## Cs8K4La4H3F21 in P-1, (112) surface
DFT-r2SCAN results
surface energy per unit area: 0.27 J m⁻²

## Mo<sub>4</sub>N<sub>3</sub> in Imm2, No. 44, (011)-oriented surface
r2SCAN+rVV10 results
surface energy per unit area: 2.68 J m⁻²

## Cs2Pt4Ge3Si in Cmcm, (010) surface
RPBE results
surface energy per unit area: 0.19 J m⁻²

## AgBi<sub>2</sub>O<sub>6</sub>P in Pna2<sub>1</sub>, No. 33, (110)-oriented surface
r2SCAN+rVV10 results
surface energy per unit area: 0.61 J m⁻²